Formula; Symmetry; Functional; Superconducting transition temperature from anisotropic Eliashberg theory with the r2SCAN functional [K]
Li6TlGe; P4/mmm; anisotropic Eliashberg theory in r²SCAN; 2.6
Ti5ON4; R-3m; anisotropic Eliashberg theory in r²SCAN; 25.0
Be5Al3B4; I-42m; anisotropic Eliashberg theory in r²SCAN; 0.0
ε-Au3In; -; anisotropic Eliashberg theory in r²SCAN; 1.0